{"formula": "α-Zn₃P₂", "sg": "P4₂/nmc", "case": "vanadium substitutional on Zn (site 3 of 3), 1 in 24", "xc": "HSE06", "remark": "doubtful: it includes the strain energy of another functional's geometry", "substitution energy [eV]": -0.21}
{"formula": "modified spinel Zn₂SiO₄", "case": "Cu substitutional on Si, 1 in 4", "xc": "r2SCAN-L", "remark": "doubtful: it includes the strain energy of another functional's geometry", "substitution energy [eV]": 8.08}
{"formula": "trigonal MgLaCuP₂", "sg": "P3m1", "xc": "PBEsol", "hole mass (harmonic mean over directions) [m_e]": 0.381, "shear modulus (Hill average) [GPa]": 45.25, "Young's modulus (Hill average) [GPa]": 115.1, "elastic constant C11 [GPa]": 153.4, "elastic constant C12 [GPa]": 47.34}
{"formula": "LaScNiP2", "sg": "P63mc", "case": "(10-10) surface, 6.9 Å film", "xc": "PBEsol", "surface energy [J/m2]": 1.65}
{"formula": "monoclinic In₂TeSe", "sg": "Cm", "xc": "r2SCAN+D4", "volume [Å³/atom]": 30.6}
{"formula": "Al5P2As2Sb", "sg": "R3m", "case": "(11-20) surface, 4.0 Å film", "xc": "LDA", "remark": "doubtful: it includes the strain energy of another functional's geometry", "surface energy [J/m2]": 0.72}
{"formula": "Sc4WRu5", "sg": "P4/mmm", "case": "(110) surface, 6.6 Å film", "xc": "HISS", "remark": "doubtful", "density of states within about 0.2 eV of the Fermi level [states/eV per atom]": 0.609}
{"formula": "orthorhombic Sr₂Pd₂Ga(100) surface", "sg": "Fdd2", "case": "7.6 Å film", "xc": "SG4", "remark": "doubtful: it includes the strain energy of another functional's geometry", "surface energy [J/m2]": 0.98}
{"formula": "tetragonal VNbMo₂O₁₀", "sg": "P4mm", "case": "neutral O vacancy defect (next to 1 Mo and 1 Nb), 28-atom cell", "xc": "PBEsol+DMFT", "largest lasting moment of a d shell in the paramagnet [μB]": 0.739, "largest instantaneous moment of a d shell [μB]": 1.645}
{"formula": "Ba2AgB2S6", "sg": "C2/m", "xc": "WC", "formation energy [eV/atom]": -1.04}
{"formula": "orthorhombic Y₄Ni₃Ga", "sg": "Pmm2", "xc": "PBEsol", "computed band gap [eV]": 0.00}
{"formula": "monoclinic RuPS(001) surface", "sg": "P2₁/c", "case": "5.4 Å film", "xc": "HISS", "ionization potential [eV]": 5.51}
{"formula": "hexagonal CaCu₂Si(10-10) surface", "sg": "P6₃/mmc", "case": "10.5 Å film", "xc": "HSE06", "remark": "doubtful: it includes the strain energy of another functional's geometry", "surface energy [J/m2]": 1.30}
{"formula": "tetragonal B₃N₂As(100) surface", "sg": "I-4m2", "case": "7.1 Å film", "xc": "HLE16", "remark": "doubtful", "work function [eV]": 5.15}
{"formula": "KAgSe", "sg": "P4/nmm", "case": "neutral Ag vacancy, 24-atom cell, from the pure elements", "xc": "optB88-vdW", "remark": "doubtful: it includes the strain energy of another functional's geometry", "formation energy [eV]": 0.57}
{"formula": "monoclinic Mo₂SeTe₃", "sg": "Cm", "case": "2D slab, 3 layers", "xc": "HSE06", "electron effective mass [m_e]": 0.63}
{"formula": "MgIn2As2", "sg": "P63/mmc", "case": "(10-10) surface, 10.5 Å film", "xc": "LDA", "remark": "doubtful: it includes the strain energy of another functional's geometry", "surface energy [J/m2]": 1.09}
{"formula": "monoclinic MoBr₄", "sg": "C2/m", "xc": "TASK", "largest spin moment on one atom [μB]": 1.012}
{"formula": "tetragonal Cu₂MnGaSe₄", "sg": "I-42m", "xc": "PBEsol", "density of states within about 0.4 eV of the Fermi level [states/eV per atom]": 0.338, "spin polarisation near the Fermi level [%]": 69.94, "largest spin moment on one atom [μB]": 3.834}
{"formula": "rhombohedral AuSn₂Sb(11-20) surface", "sg": "R-3m", "case": "4.2 Å film", "xc": "HSE06", "computed band gap [eV]": 0.00}
{"formula": "Mo3S2SeTe3", "sg": "Cm", "xc": "PBEsol+DMFT", "largest lasting moment of a d shell in the paramagnet [μB]": 0.073, "largest instantaneous moment of a d shell [μB]": 1.768}
{"formula": "tetragonal Mg₂Pd₃Zn(110) surface", "sg": "P4/mmm", "case": "4.2 Å film", "xc": "r2SCAN", "computed band gap [eV]": 0.00}
{"formula": "monoclinic Pb₅SnS₆", "sg": "C2/m", "case": "neutral interstitial Sn, 36-atom cell, from the pure elements", "xc": "N12", "remark": "doubtful: it includes the strain energy of another functional's geometry", "formation energy [eV]": 1.90}
{"formula": "orthorhombic ScInZnN", "sg": "Cmcm", "xc": "r2SCAN", "formation energy [eV/atom]": -0.72}
{"formula": "tetragonal In₂GaTe₂Se", "sg": "I4mm", "xc": "SevenNet-0 (machine-learned potential)", "volume [Å³/atom]": 28.8}
{"formula": "hexagonal YScCTe(11-20) surface", "sg": "P6₃mc", "case": "7.3 Å film", "xc": "GAM", "computed smallest direct gap [eV]": 1.358}
{"formula": "tetragonal Ta₂AlO₆(001) surface", "sg": "P4₂/mnm", "case": "13.4 Å film", "xc": "PBEsol", "work function [eV]": 4.78}
{"formula": "orthorhombic HfZr₂TiN₂", "sg": "Amm2", "xc": "PBEsol", "remark": "without LO-TO splitting", "highest zone-center phonon [cm-1]": 573}
{"formula": "tetragonal Ag₅PO₄Te", "sg": "P4/nmm", "case": "Bi substitutional on Te, 1 in 4", "xc": "r2SCAN", "lattice constant a [Å]": 6.952, "lattice constant c [Å]": 7.439, "mean distance from the doped site to its 4 nearest neighbours [Å]": 2.777, "change in volume per atom [%]": -0.279}
{"formula": "tetragonal CaLa₂Zn₃", "sg": "P4/mmm", "xc": "LDA", "density of states within about 0.4 eV of the Fermi level [states/eV per atom]": 0.798}
{"formula": "Y2FeAl6", "sg": "Fm-3m", "xc": "PBEsol", "computed band gap [eV]": 0.00}
{"formula": "rhombohedral SrLa₂ZrO₆", "sg": "R3", "case": "Ta substitutional on Zr, 1 in 4", "xc": "HSE06", "computed widest gap near the Fermi level [eV]": 4.352, "computed gap between filled and empty levels [eV]": 1.323, "net spin moment of the cell [μB]": 1, "largest spin moment on one atom [μB]": 0.385}